Ir$_{3}$YB$_{2}$ [P6/mmm] by PBEsol + spin-orbit coupling -> superconducting gap parameter Δ 0.71 meV, relative width of the superconducting gap distribution 84 %, λ$_{L}$ 65 nm, ξ 83 nm, electronic specific heat coefficient γ including electron-phonon enhancement 8.4 mJ/(K² mol of formula units), spin-summed Fermi-level DOS 0.32 per eV per atom
Ni$_{4}$CaAs$_{3}$ [P4/mmm] by r²SCAN -> superconducting gap parameter Δ 0.23 meV, relative width of the superconducting gap distribution 60 %, λ$_{L}$ 55 nm, ξ 240 nm, electronic specific heat coefficient γ including electron-phonon enhancement 21 mJ/(K² mol of formula units), spin-summed Fermi-level DOS 0.71 per eV per atom
shandite-type Sn$_{2}$Ni$_{3}$S$_{2}$ by PBEsol + spin-orbit coupling -> superconducting gap parameter Δ 0.030 meV, λ$_{L}$ 76 nm, ξ 1700 nm, electronic specific heat coefficient γ including electron-phonon enhancement 11 mJ/(K² mol of formula units), spin-summed Fermi-level DOS 0.47 per eV per atom, unscreened plasma energy ħω_pl 3.1 eV
PtZr$_{6}$Sb$_{2}$ [P$\bar{6}$2m] by PBEsol + spin-orbit coupling -> superconducting gap parameter Δ 0.023 meV, λ$_{L}$ 72 nm, ξ 2300 nm, electronic specific heat coefficient γ including electron-phonon enhancement 20 mJ/(K² mol of formula units), spin-summed Fermi-level DOS 0.70 per eV per atom, unscreened plasma energy ħω_pl 3.2 eV
Zr$_{2}$CSb [P6$_{3}$/mmc] by PBEsol + spin-orbit coupling -> superconducting gap parameter Δ 0.19 meV, relative width of the superconducting gap distribution 53 %, λ$_{L}$ 49 nm, ξ 420 nm, electronic specific heat coefficient γ including electron-phonon enhancement 7.2 mJ/(K² mol of formula units), spin-summed Fermi-level DOS 0.51 per eV per atom
tin sesquiselenide [P$\bar{3}$m1] by r²SCAN -> superconducting gap parameter Δ 0.42 meV, relative width of the superconducting gap distribution 59 %, λ$_{L}$ 100 nm, ξ 130 nm, electronic specific heat coefficient γ including electron-phonon enhancement 6.3 mJ/(K² mol of formula units), spin-summed Fermi-level DOS 0.31 per eV per atom
PtPdBaSb$_{2}$ [I4/mmm] by r²SCAN -> superconducting gap parameter Δ 0.053 meV, λ$_{L}$ 63 nm, ξ 1700 nm, electronic specific heat coefficient γ including electron-phonon enhancement 6.0 mJ/(K² mol of formula units), spin-summed Fermi-level DOS 0.36 per eV per atom, unscreened plasma energy ħω_pl 3.7 eV
SrSi$_{6}$ [Cmcm] by r²SCAN -> superconducting gap parameter Δ 0.15 meV, relative width of the superconducting gap distribution 80 %, λ$_{L}$ 51 nm, ξ 740 nm, electronic specific heat coefficient γ including electron-phonon enhancement 6.2 mJ/(K² mol of formula units), spin-summed Fermi-level DOS 0.26 per eV per atom
HfTa3C4 [Pm-3m] by PBEsol + spin-orbit coupling -> superconducting gap parameter Δ 0.81 meV, relative width of the superconducting gap distribution 40 %, λ$_{L}$ 35 nm, ξ 140 nm, electronic specific heat coefficient γ including electron-phonon enhancement 9.1 mJ/(K² mol of formula units), spin-summed Fermi-level DOS 0.29 per eV per atom
ScZrBi [P4/nmm] by PBEsol + spin-orbit coupling -> superconducting gap parameter Δ 0.085 meV, λ$_{L}$ 72 nm, ξ 550 nm, electronic specific heat coefficient γ including electron-phonon enhancement 9.7 mJ/(K² mol of formula units), spin-summed Fermi-level DOS 0.94 per eV per atom, unscreened plasma energy ħω_pl 3.3 eV
Mg$_{3}$CaBa$_{4}$ [Pmmm] by r²SCAN -> superconducting gap parameter Δ 0.021 meV, λ$_{L}$ 90 nm, ξ 2600 nm, electronic specific heat coefficient γ including electron-phonon enhancement 24 mJ/(K² mol of formula units), spin-summed Fermi-level DOS 0.91 per eV per atom, unscreened plasma energy ħω_pl 2.6 eV
NiSrGe$_{2}$ [Cmcm] by r²SCAN -> superconducting gap parameter Δ 0.11 meV, relative width of the superconducting gap distribution 89 %, λ$_{L}$ 53 nm, ξ 680 nm, electronic specific heat coefficient γ including electron-phonon enhancement 7.4 mJ/(K² mol of formula units), spin-summed Fermi-level DOS 0.54 per eV per atom
CoZr$_{6}$As$_{2}$ [P$\bar{6}$2m] by r²SCAN -> superconducting gap parameter Δ 0.23 meV, relative width of the superconducting gap distribution 64 %, λ$_{L}$ 75 nm, ξ 200 nm, electronic specific heat coefficient γ including electron-phonon enhancement 23 mJ/(K² mol of formula units), spin-summed Fermi-level DOS 0.73 per eV per atom
Zr$_{3}$ScO [Pm$\bar{3}$m] by r²SCAN -> superconducting gap parameter Δ 1.1 meV, relative width of the superconducting gap distribution 61 %, λ$_{L}$ 64 nm, ξ 37 nm, electronic specific heat coefficient γ including electron-phonon enhancement 22 mJ/(K² mol of formula units), spin-summed Fermi-level DOS 1.04 per eV per atom
CoYSi$_{2}$ [Cmcm] by r²SCAN -> superconducting gap parameter Δ 0.17 meV, relative width of the superconducting gap distribution 55 %, λ$_{L}$ 51 nm, ξ 470 nm, electronic specific heat coefficient γ including electron-phonon enhancement 5.9 mJ/(K² mol of formula units), spin-summed Fermi-level DOS 0.42 per eV per atom
Ag3BiSe4 [I-42m] by r²SCAN -> superconducting gap parameter Δ 0.090 meV, λ$_{L}$ 120 nm, ξ 490 nm, electronic specific heat coefficient γ including electron-phonon enhancement 13 mJ/(K² mol of formula units), spin-summed Fermi-level DOS 0.45 per eV per atom, unscreened plasma energy ħω_pl 2.1 eV